RPBE on r2SCAN geometries gives Ge migration by the interstitial mechanism in ZrSi2 (Cmcm) (axes c < a < b) (remark: not checked against measurements) a migration energy along [001] of 1.29 eV, a migration energy in the (010) plane of 1.42 eV, an upper bound on the barrier to 3D long-range migration, Em of 3.91 eV and a highest saddle-point energy along the Ge diffusion path relative to bulk Ge of 4.48 eV.
r2SCAN meta-GGA predicts that diffusion of the pair of substitutional Mo and a vacancy on Ti sites along the (131) twin boundary in C54 TiSi2 (with a the shortest axis and c the longest) (remark: not checked against measurements; a path might leave an antisite behind; a lower path may exist) has a migration barrier along [10-1] of 4.65 eV.
HSE06 hybrid DFT gives migration of the Co interstitial in rutile stannic oxide (path: the lowest for long-range travel along one line, charge +3) (remark: a change of spin could lower the barrier; not checked against measurements) an E_mig of 0.84 eV and an activation volume for migration (positive when the barrier increases with pressure) of 4.5 Å^3.
optB86b-vdW on r2SCAN geometries gives migration of the Ti interstitial in dinickel silicide (Pnma, #62) (axes b < a < c) (remark: not checked against measurements; the whole cell distorts, so it may depend on the cell's size) a migration energy along [010] of 1.33 eV, a 3D migration barrier of 1.79 eV and a highest saddle-point energy along the Ti diffusion path relative to bulk Ti of 4.00 eV.
PBEsol on r2SCAN geometries gives Si diffusing by the vacancy mechanism in iridium dioxide (P42/mnm, #136) (on Ir's site, paired with a vacancy of Ir) (remark: not checked against measurements; activation energies built on it missed their lab check) a 3D migration barrier of 4.17 eV and a highest saddle-point energy for solute jumps, relative to the most stable solute–vacancy pair of 2.75 eV.
PBEsol on r2SCAN geometries gives migration of the Mg interstitial in niobium subnitride (P-31m, #162) (remark: not checked against measurements) a migration energy in the (001) plane of 1.19 eV, a 3D migration barrier of 1.51 eV and a highest saddle-point energy along the Mg diffusion path relative to bulk Mg of 7.97 eV.
r2SCAN meta-GGA gives H migration by the interstitial mechanism in cubic Sc2O3 (Ia-3) (path: the lowest for long-range travel, charge -1) (remark: not checked against measurements) an E_mig of 1.52 eV.
HSE06 hybrid DFT gives migration of the Ti interstitial in cubic boron monoarsenide (F-43m, #216) (path: the lowest for long-range travel, charge +1) (remark: a change of spin could lower the barrier; not checked against measurements) an E_mig of 3.42 eV, an activation volume for migration (positive when the barrier increases with pressure) of 6.3 Å^3, a lowest slope of migration energy vs. tensile biaxial strain in the (001) plane among hop orientations of -94 meV/%, a dE_m/dε for in-plane biaxial strain, (001) plane (ε > 0 in tension, max. over orientations) of -71 meV/%, a lower limit over orientations of the slope of hopping barrier versus tensile strain, uniaxial loading along [110] of -121 meV/% and a max. dE_m/dε over orientations (uniaxial stress ∥ [110], tensile ε > 0) of 52 meV/%.
PBEsol on r2SCAN geometries gives Au diffusing by the vacancy mechanism in molybdenum monocarbide (P-6m2, #187) (on C's site, paired with a vacancy of C) (remark: not checked against measurements; an upper bound; activation energies built on it missed their lab check) a migration energy in the (001) plane of 3.00 eV, an upper bound on the barrier to 3D long-range migration, Em of 4.38 eV and a highest saddle-point energy for solute jumps, relative to the most stable solute–vacancy pair of 1.92 eV.
PBEsol on r2SCAN geometries predicts that migration of the W interstitial in hafnium monocarbide (Fm-3m, #225) (remark: not checked against measurements) has a 3D migration barrier of 1.00 eV and a highest saddle-point energy along the W diffusion path relative to bulk W of 11.27 eV.
r2SCAN meta-GGA gives Be diffusing by the vacancy mechanism in iridium (Fm-3m, #225) (on Ir's site, paired with a vacancy of Ir) (remark: not checked against measurements) a 3D migration barrier of 1.78 eV, a highest saddle-point energy for solute jumps, relative to the most stable solute–vacancy pair of 0.21 eV and a vacancy–solute binding energy, positive for attraction of -0.06 eV.
PBEsol on r2SCAN geometries predicts that Cd diffusing by the vacancy mechanism in molybdenum hemicarbide (Pbcn, #60) (on Mo's site, paired with a vacancy of Mo, axes a < c < b) (remark: not checked against measurements; activation energies built on it missed their lab check) has a 3D migration barrier of 3.19 eV and a highest saddle-point energy for solute jumps, relative to the most stable solute–vacancy pair of 1.18 eV.
DFT (PBEsol) predicts that diffusion of the interstitial O along the coincidence interface of RuAl(110) with Si-terminated 3C-SiC(111) (matched at 13:20 surface cells, rotated by 16.1°, SiC strained by 0.8% and -1.3%) (remark: the same calculation in r2SCAN missed its lab check; an idealized interface) has a migration barrier along [001] of 2.40 eV, a migration barrier along [1-10] of 2.40 eV, an excess migration barrier over bulk for the easiest direction of 1.02 eV and a migration barrier in the easiest direction minus the bulk's, plus the segregation energy of -1.40 eV.
PBEsol on r2SCAN geometries gives Ga migration by the interstitial mechanism in TaC (Fm-3m) (remark: not checked against measurements) a 3D migration barrier of 2.85 eV, a highest saddle-point energy along the Ga diffusion path relative to bulk Ga of 11.53 eV, a true interstitial energy above the ground-state configuration on a host lattice site of 0.55 eV and a diffusion barrier between interstitial sites, excluding paths that rest on a host atom's site of 2.30 eV.
PBEsol on r2SCAN geometries gives Ga diffusing by the vacancy mechanism in ruthenium monosilicide (Pm-3m, #221) (on Si's site, paired with a vacancy of Si) (remark: not checked against measurements; activation energies built on it missed their lab check) a 3D migration barrier of 1.86 eV and a highest saddle-point energy for solute jumps, relative to the most stable solute–vacancy pair of 1.85 eV.
RPBE gives diffusion of the pair of substitutional W and a vacancy on Al sites along the coincidence interface of Al3Sc(111) with O-terminated α-quartz SiO2(0001) (matched at 3:4 surface cells, rotated by 30°, SiO2 strained by 1.7% and 1.7%) (remark: the same calculation in r2SCAN missed its lab check; an idealized interface; the defect's lowest form includes an antisite, and might come apart; a lower structure may exist) a migration barrier along [10-1] of 3.77 eV, a migration barrier along [-12-1] of 3.77 eV, an excess migration barrier over bulk for the easiest direction of 1.59 eV and a migration barrier in the easiest direction minus the bulk's, plus the segregation energy of -0.80 eV.
optB86b-vdW on r2SCAN geometries gives Sb migration by the vacancy mechanism in Mo (Im-3m) (on Mo's site, paired with a vacancy of Mo) (remark: not checked against measurements) a 3D migration barrier of 1.68 eV, a highest saddle-point energy for solute jumps, relative to the most stable solute–vacancy pair of 0.53 eV and a vacancy–solute binding energy, positive for attraction of 0.63 eV.
r2SCAN meta-GGA gives diffusion of the pair of substitutional S and a vacancy on Ru sites along the coincidence interface of RuAl(110) with Ti(0001) (matched at 10:18 surface cells, rotated by 5.3°, Ti strained by -2.2% and -4.2%) (remark: this method missed its lab check; an idealized interface; metastable, as the host can rebuild around the defect; a path might leave an antisite behind) a migration barrier along [001] of 3.53 eV and a migration barrier along [1-10] of 3.53 eV.
RPBE on r2SCAN geometries gives migration of the Ti interstitial in trimolybdenum silicide (Pm-3n, #223) (remark: not checked against measurements) a 3D migration barrier of 1.16 eV, a highest saddle-point energy along the Ti diffusion path relative to bulk Ti of 7.22 eV, a true interstitial energy above the ground-state configuration on a host lattice site of 0.19 eV and a diffusion barrier between interstitial sites, excluding paths that rest on a host atom's site of 0.97 eV.
r2SCAN meta-GGA gives Ca diffusing by the vacancy mechanism in AlTa2C (P63/mmc, #194) (starting from Ca on Al's site and a vacancy of Al, whose lowest pair has Ca moved to Ta's site) (remark: not checked against measurements; an upper bound; activation energies built on it missed their lab check) a migration energy in the (001) plane of 1.01 eV and a highest saddle-point energy for solute jumps, relative to the most stable solute–vacancy pair of 0.74 eV.
DFT (PBEsol) gives diffusion of the interstitial H along the (11-22) twin boundary in WC-type TaN (remark: not checked against measurements) a migration barrier along [1-100] of 2.59 eV, a migration barrier along [11-2-3] of 0.30 eV, an excess migration barrier over bulk for the easiest direction of -1.36 eV and a migration barrier in the easiest direction minus the bulk's, plus the segregation energy of -2.85 eV.
r2SCAN meta-GGA gives Os diffusing by the vacancy mechanism in AlIr (Pm-3m, #221) (starting from Os on Al's site and a vacancy of Al, whose lowest pair has Os moved to Ir's site) (remark: not checked against measurements; the ideal crystal is unstable in this method; an upper bound; activation energies built on it missed their lab check) a 3D migration barrier of 2.24 eV and a highest saddle-point energy for solute jumps, relative to the most stable solute–vacancy pair of 2.11 eV.
r2SCAN meta-GGA predicts that diffusion of the pair of substitutional Zn and a vacancy on Al sites in bulk L12 Al3Sc (remark: not checked against measurements) has an E_mig of 1.08 eV.
RPBE gives diffusion of the pair of substitutional C and a vacancy on Si sites along the Σ11 (113)[1-10] symmetric tilt grain boundary in fluorite CoSi2 (remark: not checked against measurements; a lower path may exist) a migration barrier along [1-10] of 1.55 eV, a migration barrier along [33-2] of 1.99 eV, an excess migration barrier over bulk for the easiest direction of 0.25 eV and a migration barrier in the easiest direction minus the bulk's, plus the segregation energy of -1.57 eV.